Crystal & Space group & Functional & Result \\
\hline
half-Heusler TiIrAs & - & the RPA on formation and cohesion (on r2SCAN's orbitals) & E$_{coh}$ (RPA) 5.74 eV/atom \\
YZrNi$_2$Si$_2$ & P6$_3$/mmc & the RPA on formation and cohesion (on r2SCAN's orbitals) & E$_{coh}$ (RPA) 5.41 eV/atom \\
Cu2IBr & C2/m & the RPA on formation and cohesion (on r2SCAN's orbitals) & E$_{coh}$ (RPA) 2.55 eV/atom; formation energy in the random phase approximation -0.33 eV/atom \\
InMoF$_6$ & R-3 & the RPA on formation and cohesion (on r2SCAN's orbitals) & E$_{coh}$ (RPA) 4.15 eV/atom \\
Pd$_7$In$_5$ & Immm & the RPA on formation and cohesion (on r2SCAN's orbitals) & E$_{coh}$ (RPA) 3.70 eV/atom \\
Sc$_2$BiTe & P-6m2 & the RPA on formation and cohesion (on r2SCAN's orbitals) & E$_{coh}$ (RPA) 4.22 eV/atom; formation energy in the random phase approximation -1.07 eV/atom \\
Ti$_2$CO & R-3m & the RPA on formation and cohesion (on r2SCAN's orbitals) & E$_{coh}$ (RPA) 6.56 eV/atom \\
Sc$_2$TiIr$_5$B$_2$ & P4/mbm & the RPA on formation and cohesion (on r2SCAN's orbitals) & E$_{coh}$ (RPA) 6.91 eV/atom \\
LiZn$_2$ScS$_4$ & P3m1 & the RPA on formation and cohesion (on r2SCAN's orbitals) & E$_{coh}$ (RPA) 3.83 eV/atom; formation energy in the random phase approximation -1.51 eV/atom \\
Ca2SBr2 & P-3m1 & the RPA on formation and cohesion (on r2SCAN's orbitals) & E$_{coh}$ (RPA) 4.00 eV/atom; formation energy in the random phase approximation -2.36 eV/atom \\
MnCu$_4$Sn & F-43m & the RPA on formation and cohesion (on r2SCAN's orbitals) & E$_{coh}$ (RPA) 3.23 eV/atom \\
Ti$_2$W$_3$Pt & P4/mmm & the RPA on formation and cohesion (on r2SCAN's orbitals) & E$_{coh}$ (RPA) 7.03 eV/atom \\
Al$_2$SiSe & I-42d & the RPA on formation and cohesion (on r2SCAN's orbitals) & E$_{coh}$ (RPA) 3.77 eV/atom; formation energy in the random phase approximation -0.45 eV/atom \\
In(NO2)3 & R-3 & the RPA on formation and cohesion (on r2SCAN's orbitals) & E$_{coh}$ (RPA) 3.48 eV/atom \\
cubic CoSe$_2$ & - & the RPA on formation and cohesion (on r2SCAN's orbitals) & E$_{coh}$ (RPA) 3.30 eV/atom \\
Zr$_2$(CN$_2$)N$_2$ & Immm & the RPA on formation and cohesion (on r2SCAN's orbitals) & E$_{coh}$ (RPA) 6.51 eV/atom \\